When Mg on Al's site next to Mg on Al's site in theta-Al2O3 (space group C2/m) (charge 0, spin 1, on the Al site with 6 O at a mean 1.93 Å and the Al site with 6 O at a mean 1.93 Å, about Ci symmetry, nucleus: Al with 4 O at 1.73 to 1.82 Å, 1.82 Å from the atom with the most spin, mean of 2 alike) is calculated with DD-PBE0 on HSE06 geometries, the quadrupole coupling eQVzz/h of ²⁷Al is 10.5 MHz and the net spin on the atom (in its Voronoi cell) is -0.003 electrons.
We ran DFT-HSE06 on Sn on Hf's site next to Sn on Hf's site in monoclinic HfO2 (space group P21/c) (charge -1, spin 1/2, about C1 symmetry, nucleus: O with 2 Sn at 2.05 to 2.43 Å and 2 Hf at 2.16 to 2.22 Å, 2.43 Å from the atom with the most spin) (remark: this charge is never the stable one) and found that its isotropic ¹⁷O hyperfine coupling a is -79.3 MHz, its axial ¹⁷O hyperfine coupling b (A∥ = a + 2b) is -5.25 MHz, its quadrupole coupling eQVzz/h of ¹⁷O is -3.59 MHz, its field-gradient asymmetry η is 0.24, its net spin on the atom (in its Voronoi cell) is 0.053 electrons and its net s spin on the atom (in its PAW sphere) is 0.009 electrons.
We ran binary-encounter-Bethe (BEB) theory on G0W0 levels//ωB97X-D3(BJ) on gaseous SiCl2(CO) (name: carbonyldichlorosilicon) (remark: not checked against measurements) and found that its electron energy at the peak of the ionization cross section is 69 eV.
We ran ωB97M-V//ωB97X-D3(BJ) on the gas-phase addition reaction of OsO4 with HF giving OsO3(OH)F (remark: not checked against measurements) and found that its reaction enthalpy at 298 K is 54.3 kJ/mol, its Gibbs energy of reaction at 100 °C and 1 bar is 100.9 kJ/mol, its Gibbs energy of reaction at 200 °C and 1 bar is 113.5 kJ/mol, its Gibbs energy of reaction at 300 °C and 1 bar is 126.1 kJ/mol and its Gibbs energy of reaction at 400 °C and 1 bar is 138.6 kJ/mol.
We ran r2SCAN molecular dynamics on one impact of a neutral 25 eV Xe atom on a-SiO2 surface with 4.1 Si-CH3 moieties per nm² (impact along the surface normal, b = 0.98 Å relative to H 1.2 Å above the top and b = 1.54 Å relative to H 1.4 Å above the top, slab at 0 K, depths from the host's highest atom, sign negative above it) (remark: one trajectory, not a mean; a learned potential made the glass) and found that its depth of the projectile (at 77.5 fs) is -0.57 Å, its depth of the projectile (at 226.7 fs) is 2.11 Å, its depth of the projectile (at 437.9 fs) is 2.81 Å, its depth of the projectile (at 639.8 fs) is 1.21 Å and its depth of the projectile (at 882.4 fs) is -0.62 Å.
When the reaction Ti-O + CH3OH → Ti-OCH3 + H-O of one molecule with one Ti-O bond in non-crystalline TiO2 (averaged over 3 representative bonds) is calculated with PBE0-D3(BJ) on r2SCAN+rVV10 geometries (remark: the same calculation in r2SCAN+rVV10 missed its lab check on reaction energies; a learned potential made the glass; the search is unsure in glasses with a metal; at some sites the attacked bond doesn't fully break), the reaction energy (from the free gas and the empty glass, negative if favourable) is 2.62 eV.
When Mo(CH2CHCH2)4 on CH2CHCH2-precovered Mo(110) (2.9 CH2CHCH2/nm²) (surface cell area 1.75 nm²) is calculated with r2SCAN+rVV10//rev-vdW-DF2 (remark: the same calculation in rev-vdW-DF2 missed its lab check on clean surfaces; the layer rearranges into a higher form than its reference, and a lower one may exist; the search may have missed a lower arrangement of the layer), the adsorption energy (negative if bound) is -1.22 eV.
When an O atom (neighbours Zn at 1.96 Å (which has 4 O), In at 2.06 Å (3 O), In at 2.06 Å (4 O); 4.24 Å from the defect) at an O vacancy holding one H (charge 0; as H on metal; the missing O was bonded to 1 Ga and 2 Zn; nearest metals Ga at 1.9 Å, Zn at 2.0 Å, Zn at 2.3 Å, In at 2.8 Å and Zn at 3.5 Å) in amorphous In-Ga-Zn oxide (In:Ga:Zn = 1:1:4) is calculated with DFT-r2SCAN (remark: a learned potential made the glass; it may ionize in a larger cell; this form is never the stable one in HSE06), the net s spin on the atom (in its PAW sphere) is 0.007 electrons and the net p spin on the atom (in its PAW sphere) is 0.094 electrons.
We ran dielectric-dependent range-separated hybrid r2SCAN on adsorbed In atom (In_ad) on free-standing monolayer 1T-ZrS2 (remark: the defect holds the carrier little better than the perfect sheet does; such values missed their lab check) and found that its transition level above valence band (+2/+1) is 0.20 eV, its transition level below conduction band (+2/+1) is 2.66 eV and its transition level relative to the vacuum level (+2/+1) is -7.31 eV.
We ran rev-vdW-DF2 on CF3CHO/Rh(100) (remark: this method missed its lab check on binding energies) and found that its harmonic free energy of adsorption at 10 Pa (200 °C) is -0.15 eV, its harmonic free energy of adsorption at 10 Pa (300 °C) is 0.14 eV and its harmonic free energy of adsorption at 10 Pa (400 °C) is 0.42 eV.
We ran PBEsol on r2SCAN geometries on Ni_Nb in Nb4N3 (space group I4/mmm, #139) (lowest-energy inequivalent site, rich limits bounded by the elemental phases or spontaneous vacancy formation, competing compounds not considered) (remark: not checked against measurements) and found that its solution energy (Nb-rich, Ni from bulk Ni) is 2.61 eV and its solution energy (N-rich, Ni from bulk Ni) is 0.57 eV.
When an O atom (bonded to 2 In and 1 Ga at 1.84 to 2.17 Å) in a-In–Ga–Zn–O with cation ratio In:Ga:Zn = 2:3:1 (pristine structure from quench run 8) is calculated with DFT-r2SCAN (remark: such values missed their lab check; a learned potential made the glass), the quadrupole coupling C_Q of ¹⁷O is 6.39 MHz and the field-gradient asymmetry η is 0.35.
We ran DFT-r2SCAN on an In atom (bonded to 6 O; 2.67 Å from the defect) at interstitial H (charge +1; as a hydroxyl; nearest metals Zn at 2.4 Å, Ga at 2.4 Å, In at 2.4 Å, Zn at 2.6 Å and In at 2.7 Å) in a-In–Ga–Zn–O with cation ratio In:Ga:Zn = 2:1:3 (remark: such values missed their lab check, which had only other elements; a learned potential made the glass; includes a lasting rearrangement of the glass) and found that its quadrupole coupling C_Q of ¹¹⁵In is 222 MHz and its field-gradient asymmetry η is 0.29.
When an O atom (neighbours In at 2.06 Å (which has 6 O), In at 2.06 Å (7 O), In at 2.08 Å (6 O)) in amorphous InGaO_x (In/Ga = 2/1) (pristine structure from quench run 7) is calculated with DFT-r2SCAN (remark: not checked against measurements; a learned potential made the glass), the initial-state O 1s binding-energy shift (relative to its element's mean in the defect-free film) is -0.58 eV.
We ran PBEsol ΔSCF on HSE06 geometries on a Hf atom (bonded to 5 O at 1.94 to 2.16 Å; 2.3 Å from the defect's centre; 1.1 Å into the orthorhombic Hf0.5Zr0.5O2 from the interface) at an O vacancy (charge 0; 0.6 Å into the amorphous SiO2 from the interface) in a stack of o-phase Hf0.5Zr0.5O2(100) on an amorphous SiO2 layer (remark: atoms' shifts narrowly missed their lab check; one small model of the interface; the alloy is an ordered stand-in; includes a wider rearrangement of the stack; the frozen core made Hf's shifts 21% too large in test molecules) and found that its core-level Hf 4f binding-energy shift (relative to the same atom without the defect) is -0.45 eV, its initial-state part of the Hf 4f shift (relative to the same atom without the defect) is -0.51 eV and its final-state (screening) part of the Hf 4f shift (relative to the same atom without the defect) is 0.06 eV.
When silver (111) surface, bare before adsorption, with 1.2 × 10¹⁴ S atoms/cm² adsorbed (0.86 nm² surface cell) is calculated with r2SCAN+rVV10 (remark: this method missed its lab check on level shifts), the work function is 4.98 eV and the change in work function from the unmodified surface is 0.47 eV.
We ran r2SCAN+rVV10//rev-vdW-DF2 on Zr(N(CH3)2)2Cp adsorbed on Al-terminated D023-ZrAl3(110) (remark: the same calculation in rev-vdW-DF2 missed its lab check) and found that its formation energy (against Zr(s), CH4(g), NH3(g) and H2(g)) is 5.97 eV.
We ran DFT-HSE06 on a Si_C-F_i pair in 4H-SiC (C_k site, net magnetic moment 0 μB when the charge is +3 and 1 μB when it is +2) (remark: one charge is never the lowest (negative U); such barriers missed their lab check, and real ones can be far lower) and found that its classical capture barrier from the configuration-coordinate curves (hole capture at charge +2) is 0.08 eV.
We ran r2SCAN ΔSCF on r2SCAN+rVV10 geometries on a Cl atom (in Cl3Ti; bonded to Ti; one of 3 alike) of the adsorbed product of the step TiCl4 → TiCl3* + Cl* on bare (110) face of GaAs (adsorbed at a surface density of 0.74 × 10¹⁴ per cm²) (remark: not checked against measurements; the product may have lower forms; less sure, as electrons probably drifted into a level that the hole pulls down) and found that its core-level Cl 2p3/2 binding-energy shift (relative to Cl bonded to Ti in gaseous TiCl4) is -1.65 eV and its final-state (screening) part of the Cl 2p3/2 shift (relative to Cl bonded to Ti in gaseous TiCl4) is -1.97 eV.
We ran PBEsol ΔSCF on HSE06 geometries on an O atom (bonded to 1 Si at 1.61 Å and 2 Hf at 2.20 to 2.21 Å; 2.4 Å from the defect's centre; 0.1 Å into the amorphous SiO2 from the interface) at an O vacancy (charge 0; 0.7 Å into the monoclinic HfO2 from the interface) in a stack of monoclinic HfO2(001) on amorphous SiO2 (remark: atoms' shifts narrowly missed their lab check; one small model of the interface; includes this model's interface dipole) and found that its core-level O 1s binding-energy shift (relative to the mean line inside the monoclinic HfO2 without the defect) is 0.90 eV, its initial-state part of the O 1s shift (relative to the mean line inside the monoclinic HfO2 without the defect) is 0.28 eV and its final-state (screening) part of the O 1s shift (relative to the mean line inside the monoclinic HfO2 without the defect) is 0.62 eV.
We ran rev-vdW-DF2 on the reaction Ni(CH3C(O)CHC(CH2)O)(acac)* → Ni(acac)* + CH3C(O)CHC(CH2)O* on Ni/Si-terminated NiSi(010) (axes b < a < c) (acac: acetylacetonate) (remark: the surface itself rearranges; a lower path, on which other bonds change too, may exist) and found that its Ni-O distance in the transition state (breaking bond) is 2.08 Å, its magnitude of the transition state's imaginary frequency (rigid slab) is 95 cm-1, its net Bader charge on the adsorbate in the transition state is -2.21 e and its zero-point correction to the forward barrier is -0.03 eV.
When polar orthorhombic (Pca21) HfO2 with Be on 3.12% of the cation sites and compensating vacancies on 1.56% of the O sites (ε_biax = -2%, (111) film, one Hf31BeO63 SQS, monodomain, axes: 1 long, 3 along P (P = 0 in fluorite)) is calculated with DFT-PBEsol (remark: not checked against measurements), the elastic constant C44 is 90 GPa, the elastic constant C55 is 97 GPa and the elastic constant C66 is 131 GPa.
We ran DFT-r2SCAN on a C_Si-S_Si pair in diamond cubic Si (space group Fd-3m, #227) (spin magnetic moments of 1 and 0 μB in charge states +1 and 0, respectively) (remark: such values missed their lab check) and found that its emission width at 0 K (electron capture at charge +1) is 0.13 eV.
When Al(CH3CH(CH2)CH3)2Cl* → Al(CH3CH(CH2)CH3)Cl* + CH3CH(CH2)CH3* on the Al-terminated NiAl(100) surface is calculated with harmonic transition-state theory on rev-vdW-DF2 (remark: this method missed its lab check on barriers), the log10 of the forward rate constant in s⁻¹ (200 °C) is 8.2, the log10 of the forward rate constant in s⁻¹ (300 °C) is 9.0, the log10 of the forward rate constant in s⁻¹ (400 °C) is 9.5, the log10 of the backward rate constant in s⁻¹ (300 °C, per site at unit coverages) is 4.2 and the log10 of the reaction probability per collision from the gas (300 °C) is 0.0.
When Si-O bond cleavage in Si(CF3)(OH)2-OSiH3 by OH⁻ in water (cluster model of a low-k film or silane monolayer) (microsolvated by 3 extra waters, 1 mol/L etchant, associative route) is calculated with PBE0-D3(BJ)/SMD//B3LYP-D4 (remark: this method missed its lab check), the Gibbs energy barrier at 25 °C (largest rise from the reactants or any minimum reached first) is 52.4 kJ/mol and the log10 of the Eyring rate per bond in s⁻¹ (25 °C, 1 mol/L of etchant) is 3.6.
We ran PBEsol ΔSCF on r2SCAN+rVV10 geometries on a Si atom (in Cl3Si; bonded to 3 Cl, and to P of the surface) of reacted SiCl4 (split into Cl3Si (on P) and Cl (on In)) on bare (110) face of InP (adsorbed at a surface density of 0.68 × 10¹⁴ per cm²) (remark: not checked against measurements; other products may be lower) and found that its core-level Si 2p3/2 binding-energy shift (relative to Si bonded to 4 Cl in gaseous SiCl4) is -2.32 eV.
When a Ga atom (bonded to 5 O; to 4 O without the defect; 3.27 Å from the defect) at an O vacancy with one H 3.9 Å away (charge -1; as H on metal; the missing O was bonded to 2 In and 1 Zn; the metals nearest to the vacant site are Ga at 1.1 Å, Zn at 1.8 Å, Zn at 2.0 Å, In at 3.3 Å and Zn at 3.4 Å) in a-In–Ga–Zn–O with cation ratio In:Ga:Zn = 3:1:1 is calculated with DFT-r2SCAN (remark: not checked against measurements; a learned potential made the glass; it may ionize in a larger cell; metals trap two of the electrons, and in HSE06 such forms are almost never as stable as charge +1; without the cell's charged background, about 0.2 eV higher per unit of positive charge; with the core hole its sign may differ), the initial-state Ga 1s binding-energy shift (relative to its element's mean in the defect-free film) is 0.39 eV and the initial-state Ga 1s binding-energy shift (relative to the same atom without the defect) is 0.00 eV.
When an ordered monolayer of the amine C8H19N (R-NH2 → RNH2*, R = octyl) on clean (100) facet of MgO (Γ = 3.25 molecules nm⁻², 2/cell) is calculated with optB88-vdW on rev-vdW-DF2 geometries (remark: this kind of calculation missed its lab check; such changes were mostly too negative), the change in work function on coating (the step in the vacuum level, with no band bending) is -1.33 eV.
When interstitial O near the interface of amorphous HfO2 on amorphous Al2O3 (5.1 Å into the amorphous Al2O3 from interface 2, bonded to 2 O at charge +2, bonded to 3 Al at charge -2) is calculated with HISS (remark: one site in one model; the defect moves or rebonds away from this site; its depth differs with its charge; the same calculation in HSE06 missed its lab check), the effective correlation energy U (charge +1) is -0.38 eV and the effective correlation energy U (charge 0) is 1.56 eV.
When Se-doped AlP (F-43m, 6.25% of P sites substituted, 1.5×10²¹ cm⁻³) (ordered doping, neutral -43m-symmetry centers, lattice parameters constrained to those of the undoped r2SCAN crystal) is calculated with DFT-r2SCAN (remark: not checked against measurements), the mean nearest-neighbor distance of Se is 2.525 Å, the displacement of Se from the lattice site is 0.00 Å and the mean nearest-neighbor distance of the replaced atom in the undoped host is 2.372 Å.
When SiH2Cl2 on clean β-Si3N4(10-10) (coverage 0.76 per nm², reacted: split into SiH2Cl (on N) and Cl (on Si), 1 Si-Cl bond opened) is calculated with r2SCAN+rVV10 (remark: not checked against measurements; other products may be lower), the reactive adsorption energy from the gas (negative if exothermic) is -4.17 eV.
When the etch step Cl2(g) → Cl (on 1 As) + Cl (on 1 Ga) (Cl2 breaking its Cl-Cl bond) on bare In0.5Ga0.5As(110) (1.46 nm² cell) is calculated with HSE06-D3(BJ)//r2SCAN+rVV10 (remark: not checked against measurements; the alloy is an ordered stand-in), the activation barrier (from the start of the path) is 0.08 eV, the transition-state energy (relative to the separated reactants) is -0.44 eV and the reverse barrier is 2.45 eV.